Relaxed structures from a DFT study of Ge on Ga's site at the As core of the 90° Shockley partial in GaAs (F-43m)

They can include metastable forms and reference structures, such as a clean host or a free molecule. Learned potentials proposed many of the starting structures, and made any amorphous part.

The defect in the dipole's cell (As288Ga287Ge, charge +1), relaxed in r2SCAN:
576
Lattice="19.6274 -19.6999 0.0151 21.968 19.6999 -0.0305 0 0 16.0337" pbc="T T T"
As 20.429 -16.829 0.012
As 15.676 -13.533 0.012
Ga 17.995 -12.717 0.02
As 17.963 -10.254 0.018
As 10.985 -10.248 0.019
Ga 20.264 -9.414 0.024
As 20.329 -6.966 0.016
As 27.204 -6.99 0.001
Ga 29.51 -6.201 0.019
Ga 8.593 -6.112 0.017
Ga 15.693 -6.129 0.01
Ga 22.648 -6.142 0.011
As 8.501 -3.657 0.017
As 22.768 -3.687 0.003
As 29.564 -3.744 0.012
Ga 3.808 -2.868 0.014
Ga 18.19 -2.87 0
Ga 25.09 -2.858 -0.005
As 18.536 -0.428 -0.003
Ga 1.103 0.41 0.022
As 35.444 2.826 0.004
As 21.143 2.869 -0.005
As 14.359 3 -0.01
Ga 16.642 3.748 -0.001
Ga 23.474 3.708 -0.007
Ga 37.754 3.707 -0.011
As 30.604 6.109 0.03
As 16.711 6.182 0.005
As 23.583 6.162 -0.003
Ga 19.004 6.988 -0.002
Ga 25.912 6.977 0.001
Ga 32.94 6.963 0
As 12.133 9.407 -0.012
As 19.023 9.434 0.003
As 25.948 9.438 -0.002
Ga 14.43 10.201 0.026
Ga 21.32 10.262 -0.006
Ga 28.273 10.264 0.01
As 21.28 12.717 -0.01
As 28.246 12.727 -0.006
Ga 16.688 13.46 -0.009
Ga 23.582 13.541 -0.012
As 23.472 15.997 -0.022
Ga 18.848 16.795 -0.02
As 3.444 -0.416 0.078
Ga 7.906 0.396 0.058
Ga 30.589 3.623 0.084
As 14.404 12.64 0.068
Ga 31.874 -3.017 0.215
Ga 13.886 0.619 0.269
As 32.43 -0.627 0.724
Ga 11.642 0.608 1.302
As 34.722 -0.618 1.741
Ga 12.174 -6.044 1.944
As 12.24 -3.564 1.851
As 28.793 -0.473 1.949
Ga 24.33 0.43 1.932
As 10.968 2.93 1.895
Ga 8.702 7.009 1.944
As 16.979 -16.819 2.012
Ga 19.283 -15.991 2.017
As 19.168 -13.536 2.015
As 26.042 -13.506 1.987
Ga 14.468 -12.743 2.018
Ga 21.471 -12.717 2.01
As 14.464 -10.26 2.01
As 21.441 -10.26 2.003
As 28.3 -10.259 1.987
Ga 30.613 -9.511 2
Ga 9.818 -9.383 2.029
Ga 16.792 -9.426 2.023
Ga 23.741 -9.428 2.008
As 30.606 -7.083 2.008
As 16.838 -6.96 2.021
As 23.773 -6.978 2.008
As 9.827 -6.893 2.016
Ga 26.079 -6.17 2.002
Ga 19.171 -6.143 2.021
As 5.023 -3.669 2.027
As 19.307 -3.688 2.017
As 26.17 -3.715 1.998
Ga 35.106 -3.038 2.008
Ga 21.644 -2.852 2.004
Ga 28.474 -2.93 2.013
Ga 14.681 -2.803 1.979
As 21.975 -0.407 1.984
Ga 17.502 0.408 2.029
Ga 39.269 0.427 1.971
As 4.234 2.876 1.997
As 17.718 2.865 2.002
As 24.639 2.875 1.987
Ga 34.154 3.575 2.009
Ga 20.02 3.697 2.003
Ga 27.011 3.673 1.997
Ga 6.49 3.752 1.959
Ga 13.211 3.818 1.968
As 27.09 6.142 2
As 34.1 6.076 1.995
As 13.269 6.236 2.001
As 20.129 6.151 2.002
Ga 29.437 6.948 2.04
Ga 15.575 6.98 2.01
Ga 22.436 6.986 2.002
As 15.58 9.416 2.026
As 22.473 9.444 2.001
As 29.465 9.435 2.013
Ga 17.87 10.236 2.008
Ga 24.787 10.271 2.001
As 17.831 12.684 2.007
As 24.76 12.732 1.995
Ga 20.115 13.52 1.996
Ga 27.078 13.571 2.001
As 20.003 15.974 1.984
Ga 22.283 16.812 1.981
As 21.954 19.27 1.985
Ga 32.892 -6.306 2.115
Ga 7.343 -2.79 2.064
As 15.211 -0.397 2.059
Ga 4.645 0.423 2.064
As 31.709 2.774 2.137
As 32.854 -3.874 2.239
As 7.028 -0.336 2.202
Ga 31.037 0.398 2.454
As 11.754 -0.359 3.632
Ga 11.189 -2.746 3.912
As 38.072 -0.432 3.914
Ga 27.649 0.408 3.903
Ga 35.69 0.413 3.879
Ga 9.856 3.8 3.923
As 9.843 6.232 3.941
As 20.437 -16.826 4.018
Ga 22.728 -15.996 4.021
As 15.673 -13.544 4.015
As 22.616 -13.543 4.014
Ga 17.993 -12.72 4.014
Ga 24.908 -12.722 4.007
As 10.98 -10.259 4.026
As 17.97 -10.26 4.013
As 24.863 -10.275 4.007
Ga 27.16 -9.477 3.997
Ga 13.299 -9.381 4.005
Ga 20.284 -9.436 4.011
As 20.33 -6.981 4.01
As 27.16 -7.044 4.005
As 13.321 -6.894 3.983
Ga 29.47 -6.334 4.011
Ga 15.673 -6.101 4.02
Ga 22.642 -6.147 4.007
Ga 8.671 -5.997 4.027
As 29.462 -3.919 4.001
As 36.235 -3.771 4.031
As 22.763 -3.694 4.002
As 15.777 -3.638 4.029
As 8.698 -3.49 4.031
Ga 3.783 -2.877 4.019
Ga 25.079 -2.871 3.998
Ga 18.158 -2.843 4.017
As 3.441 -0.42 4.017
As 25.35 -0.419 3.973
Ga 1.124 0.417 3.994
Ga 14.053 0.397 4.047
Ga 20.874 0.423 4.022
As 28.151 2.831 4.024
As 14.285 2.869 3.956
As 21.157 2.872 4.003
As 35.414 2.857 3.996
As 7.571 2.999 3.989
Ga 16.581 3.678 4.001
Ga 23.488 3.705 3.995
Ga 37.75 3.697 3.978
As 16.682 6.133 4.011
As 23.598 6.165 4
Ga 32.939 6.948 4.008
Ga 12.135 7.014 4.002
Ga 18.981 6.958 4.006
Ga 25.928 6.99 4.001
As 12.124 9.441 4.009
As 19.011 9.41 4.007
As 25.972 9.459 4.001
Ga 14.436 10.19 4.038
Ga 21.308 10.248 4.005
Ga 28.303 10.304 4.01
As 21.271 12.704 4
As 28.306 12.788 3.999
Ga 16.688 13.478 4.019
Ga 23.572 13.531 3.996
As 23.454 15.985 3.987
Ga 18.849 16.814 3.98
As 18.526 -0.404 4.075
Ga 30.571 3.614 4.132
As 30.597 6.1 4.073
As 14.421 12.619 4.079
Ga 31.671 -3.045 4.243
Ga 8.068 0.609 4.287
As 31.156 -0.64 4.771
Ga 10.307 0.6 5.325
As 28.853 -0.621 5.762
As 34.776 -0.482 5.927
Ga 39.247 0.415 5.927
As 10.939 2.923 5.904
As 16.956 -16.827 6.015
Ga 19.268 -16.003 6.019
As 19.158 -13.544 6.019
As 26.041 -13.504 6.025
Ga 14.505 -12.7 6.016
Ga 21.463 -12.725 6.018
As 21.432 -10.268 6.022
As 28.303 -10.261 6.003
As 14.482 -10.233 6.004
Ga 30.607 -9.486 6.031
Ga 9.818 -9.388 6.031
Ga 16.807 -9.417 6.006
Ga 23.733 -9.438 6.008
As 30.604 -7.056 6.038
As 16.852 -6.96 6.007
As 23.759 -6.991 6.01
As 9.826 -6.898 6.028
Ga 26.065 -6.199 6.009
Ga 19.181 -6.143 6.003
Ga 12.17 -6.046 6.006
As 26.13 -3.755 6.01
As 4.998 -3.699 6.014
As 19.318 -3.693 6.007
As 12.227 -3.561 6.005
Ga 28.429 -3.025 5.986
Ga 21.654 -2.858 6.007
Ga 35.079 -2.947 6.018
Ga 7.303 -2.809 6.013
As 21.991 -0.415 6.017
Ga 24.309 0.441 5.997
As 4.23 2.881 6.014
As 17.697 2.861 6.012
As 24.623 2.885 6.008
Ga 13.231 3.711 5.969
Ga 20.014 3.686 6.004
Ga 26.979 3.702 6.001
Ga 34.234 3.691 6.038
Ga 6.497 3.754 6.019
As 20.124 6.144 6.009
As 13.256 6.16 5.989
As 27.079 6.162 6.014
As 34.153 6.154 6.011
Ga 8.708 7 5.963
Ga 15.555 6.954 6.016
Ga 22.435 6.975 6.004
Ga 29.422 6.976 6.049
As 15.573 9.396 6.037
As 22.47 9.433 6.006
As 29.459 9.453 6.023
Ga 17.868 10.217 6.011
Ga 24.784 10.257 6.004
As 17.838 12.663 6.01
As 24.751 12.715 5.999
Ga 20.116 13.525 6.002
Ga 27.065 13.547 5.997
As 20.004 15.984 5.989
Ga 22.286 16.822 5.989
As 21.972 19.283 5.964
Ga 32.9 -6.294 6.092
Ga 14.637 -2.775 6.055
As 6.747 -0.399 6.093
Ga 4.467 0.414 6.056
Ga 17.325 0.417 6.072
As 32.867 -3.859 6.173
As 14.931 -0.329 6.197
As 31.909 2.825 6.152
Ga 32.551 0.443 6.46
As 10.197 -0.385 7.635
Ga 10.811 -2.771 7.911
As 25.51 -0.418 7.938
Ga 27.904 0.421 7.897
Ga 35.929 0.389 7.882
Ga 9.873 3.768 7.924
As 20.429 -16.829 8.024
Ga 22.718 -15.998 8.03
As 15.676 -13.533 8.025
As 22.621 -13.532 8.025
Ga 17.995 -12.717 8.02
Ga 24.908 -12.682 8.018
As 17.963 -10.254 8.015
As 10.985 -10.248 8.04
As 24.87 -10.238 8.018
Ga 13.316 -9.409 8.014
Ga 20.265 -9.415 8.004
Ga 27.182 -9.436 8.008
As 20.329 -6.966 8.012
As 27.204 -6.989 8.014
As 13.351 -6.938 7.989
Ga 29.51 -6.201 8.035
Ga 8.593 -6.112 8.033
Ga 15.694 -6.129 8.007
Ga 22.649 -6.142 8.01
As 36.227 -3.797 8.005
As 8.501 -3.657 8.033
As 15.83 -3.678 8.011
As 22.768 -3.687 8.015
As 29.564 -3.744 8.029
Ga 3.808 -2.868 8.03
Ga 18.19 -2.87 8.017
Ga 25.09 -2.858 8.008
As 18.537 -0.428 8.02
As 38.223 -0.439 7.965
Ga 1.103 0.409 8.037
Ga 20.856 0.422 8.001
As 35.444 2.826 8.02
As 7.628 2.878 7.997
As 21.143 2.869 8.013
As 28.188 2.86 7.983
As 14.359 2.999 8.006
Ga 16.642 3.748 8.016
Ga 23.474 3.708 8.01
Ga 37.754 3.707 8.003
As 30.604 6.109 8.048
As 9.841 6.203 7.96
As 16.711 6.182 8.022
As 23.583 6.162 8.014
Ga 12.139 6.976 7.991
Ga 19.004 6.988 8.014
Ga 25.912 6.977 8.019
Ga 32.94 6.963 8.017
As 12.133 9.407 8.002
As 19.023 9.434 8.019
As 25.948 9.438 8.015
Ga 14.43 10.201 8.042
Ga 21.32 10.262 8.01
Ga 28.273 10.264 8.027
As 21.28 12.717 8.007
As 28.246 12.727 8.011
Ga 16.688 13.46 8.007
Ga 23.582 13.541 8.004
As 23.472 15.997 7.994
Ga 18.848 16.795 7.996
As 3.444 -0.417 8.094
Ga 7.906 0.396 8.073
Ga 30.589 3.623 8.102
As 14.404 12.64 8.085
Ga 31.874 -3.017 8.232
Ga 13.886 0.619 8.285
As 32.43 -0.626 8.741
Ga 11.642 0.608 9.318
As 34.723 -0.616 9.759
As 12.238 -3.563 9.868
Ga 24.331 0.428 9.949
As 10.969 2.93 9.91
As 16.978 -16.819 10.027
Ga 19.285 -16.002 10.031
As 19.165 -13.544 10.02
As 26.049 -13.51 10.003
Ga 14.472 -12.743 10.03
Ga 21.469 -12.746 10.039
As 14.473 -10.259 10.031
As 21.444 -10.261 10.018
As 28.308 -10.261 10.003
Ga 30.619 -9.51 10.017
Ga 9.817 -9.383 10.046
Ga 16.799 -9.412 10.003
Ga 23.769 -9.415 10.036
As 30.608 -7.083 10.024
As 16.829 -6.954 10.033
As 23.778 -6.972 10.014
As 9.827 -6.893 10.033
Ga 19.159 -6.153 9.999
Ga 26.089 -6.167 10.017
Ga 12.173 -6.042 9.958
As 5.023 -3.669 10.043
As 19.311 -3.697 10.039
As 26.17 -3.714 10.013
Ga 35.106 -3.037 10.025
Ga 21.647 -2.856 10.015
Ga 28.476 -2.929 10.03
Ga 14.679 -2.803 9.993
As 28.794 -0.472 9.965
As 21.975 -0.41 10.002
Ga 17.5 0.41 10.048
Ga 39.27 0.426 9.988
As 4.238 2.869 10.014
As 17.717 2.866 10.021
As 24.639 2.874 10.004
Ga 34.157 3.576 10.025
Ga 6.494 3.748 9.976
Ga 20.02 3.697 10.02
Ga 27.011 3.673 10.014
Ga 13.212 3.818 9.984
As 27.09 6.141 10.017
As 34.104 6.078 10.012
As 13.27 6.236 10.017
As 20.129 6.152 10.019
Ga 8.708 7.007 9.961
Ga 15.575 6.981 10.026
Ga 22.436 6.986 10.019
As 15.581 9.416 10.042
As 22.472 9.444 10.018
As 29.465 9.435 10.031
Ga 17.871 10.237 10.024
Ga 24.786 10.271 10.018
As 17.831 12.685 10.023
As 24.76 12.732 10.012
Ga 20.116 13.52 10.013
Ga 27.078 13.57 10.018
As 20.003 15.974 10
Ga 22.283 16.812 9.997
As 21.955 19.27 10.001
Ga 32.893 -6.305 10.131
Ga 7.343 -2.791 10.08
As 15.21 -0.397 10.076
Ga 4.647 0.418 10.081
Ga 29.437 6.948 10.058
As 7.03 -0.338 10.219
As 31.711 2.775 10.155
As 32.855 -3.873 10.256
Ga 31.038 0.399 10.471
As 11.754 -0.36 11.649
Ga 11.188 -2.746 11.929
As 38.073 -0.432 11.931
Ga 27.648 0.407 11.92
Ga 35.693 0.417 11.896
Ga 9.859 3.798 11.94
As 20.438 -16.83 12.034
Ga 22.732 -16.012 12.037
As 22.628 -13.555 12.031
As 15.68 -13.534 12.032
Ga 18.015 -12.749 12.031
Ga 24.921 -12.732 12.024
As 10.984 -10.257 12.043
As 17.969 -10.261 12.03
As 24.878 -10.282 12.024
Ga 27.176 -9.476 12.014
Ga 13.303 -9.378 12.022
Ge 20.293 -9.439 12.028
As 20.325 -6.976 12.027
As 27.163 -7.044 12.022
As 13.319 -6.892 11.999
Ga 29.475 -6.333 12.028
Ga 22.675 -6.155 12.024
Ga 15.668 -6.097 12.037
Ga 8.671 -5.997 12.044
As 29.463 -3.918 12.018
As 36.236 -3.771 12.048
As 22.758 -3.701 12.019
As 15.775 -3.636 12.046
As 8.698 -3.491 12.047
Ga 3.783 -2.88 12.035
Ga 25.08 -2.876 12.015
Ga 18.156 -2.847 12.034
As 3.442 -0.424 12.034
As 25.348 -0.423 11.99
Ga 1.125 0.412 12.011
Ga 20.874 0.421 12.039
As 28.151 2.83 12.041
As 14.284 2.869 11.973
As 21.156 2.871 12.02
As 35.419 2.862 12.013
As 7.574 2.996 12.005
Ga 16.58 3.681 12.018
Ga 23.488 3.704 12.012
Ga 37.758 3.7 11.995
As 16.681 6.135 12.028
As 9.847 6.23 11.958
As 23.597 6.164 12.017
Ga 32.942 6.949 12.025
Ga 12.139 7.014 12.019
Ga 18.98 6.958 12.022
Ga 25.927 6.989 12.018
As 12.129 9.441 12.026
As 19.011 9.41 12.024
As 25.971 9.459 12.017
Ga 21.308 10.248 12.022
Ga 28.301 10.304 12.026
As 21.271 12.703 12.017
As 28.306 12.787 12.016
Ga 16.689 13.478 12.035
Ga 23.571 13.53 12.013
As 23.454 15.984 12.003
Ga 18.85 16.814 11.997
As 18.525 -0.408 12.092
Ga 14.052 0.397 12.063
Ga 30.572 3.615 12.149
As 30.599 6.101 12.09
Ga 14.44 10.191 12.054
As 14.423 12.62 12.095
Ga 31.672 -3.044 12.26
Ga 8.069 0.606 12.305
As 31.156 -0.639 12.788
Ga 10.307 0.599 13.343
As 28.854 -0.621 13.779
As 34.776 -0.48 13.943
Ga 39.248 0.414 13.945
As 10.94 2.922 13.922
As 16.956 -16.828 14.034
Ga 19.27 -16.013 14.038
As 19.156 -13.552 14.047
As 26.047 -13.508 14.043
Ga 21.462 -12.754 14.024
Ga 14.509 -12.7 14.039
As 21.436 -10.268 14.041
As 28.311 -10.263 14.02
As 14.492 -10.232 14.017
Ga 30.614 -9.485 14.047
Ga 9.818 -9.388 14.047
Ga 23.76 -9.426 14.014
As 16.843 -6.953 14.029
As 23.764 -6.985 14.038
As 9.826 -6.898 14.045
Ga 26.075 -6.197 14.028
Ga 12.169 -6.045 14.025
As 26.131 -3.753 14.029
As 4.998 -3.7 14.032
As 19.321 -3.701 14.018
As 12.226 -3.56 14.022
Ga 28.431 -3.025 14.003
Ga 21.657 -2.862 14.028
Ga 35.08 -2.945 14.034
Ga 7.304 -2.811 14.031
As 21.991 -0.418 14.033
Ga 24.309 0.44 14.015
As 4.234 2.874 14.031
As 17.696 2.862 14.028
As 24.622 2.883 14.025
Ga 6.5 3.75 14.035
Ga 13.231 3.711 13.986
Ga 20.013 3.686 14.021
Ga 26.978 3.701 14.018
As 20.123 6.144 14.025
As 13.256 6.16 14.007
As 27.079 6.161 14.03
As 34.157 6.156 14.028
Ga 8.714 6.998 13.979
Ga 15.555 6.955 14.034
Ga 22.434 6.975 14.021
As 22.469 9.433 14.023
As 29.459 9.453 14.039
Ga 17.868 10.217 14.028
Ga 24.783 10.256 14.021
As 17.839 12.663 14.027
As 24.75 12.715 14.016
Ga 20.116 13.525 14.019
Ga 27.065 13.547 14.014
As 20.004 15.984 14.006
Ga 22.286 16.821 14.007
As 21.972 19.282 13.982
Ga 16.814 -9.403 14.06
As 30.605 -7.055 14.056
Ga 32.902 -6.293 14.109
Ga 19.17 -6.153 14.059
Ga 14.635 -2.775 14.074
As 6.748 -0.401 14.111
Ga 4.468 0.408 14.072
Ga 17.324 0.419 14.088
Ga 34.236 3.693 14.055
Ga 29.422 6.976 14.065
As 15.574 9.397 14.055
As 32.868 -3.859 14.19
As 14.93 -0.328 14.214
As 31.911 2.827 14.168
Ga 32.552 0.444 14.477
As 10.197 -0.386 15.653
Ga 10.811 -2.771 15.93
Ga 27.904 0.421 15.915
Ga 35.929 0.389 15.899
Ga 9.873 3.768 15.942
Ga 22.719 -15.998 16.04
As 22.62 -13.531 16.039
Ga 24.908 -12.682 16.031
As 24.87 -10.237 16.031
Ga 13.317 -9.409 16.032
Ga 27.182 -9.436 16.019
As 13.351 -6.938 16.007
As 36.227 -3.797 16.021
As 15.83 -3.678 16.028
As 25.511 -0.418 15.956
As 38.224 -0.439 15.982
Ga 20.856 0.422 16.017
As 7.628 2.878 16.016
As 28.188 2.86 15.999
As 9.841 6.202 15.979
Ga 12.139 6.976 16.009
